Calculated properties

r²SCAN+U+rVV10 gives TlFe₂AuCl₈ in P1̄ a magnitude of the Fe spin magnetic moment with spin-orbit coupling of 3.86 μB and a magnitude of the Cl spin magnetic moment with spin-orbit coupling of 0.14 μB.
r²SCAN+U+rVV10 gives TlMnGeCl6 in P312 a magnitude of the Mn spin magnetic moment with spin-orbit coupling of 4.46 μB and a magnitude of the Ge spin magnetic moment with spin-orbit coupling of 0.24 μB.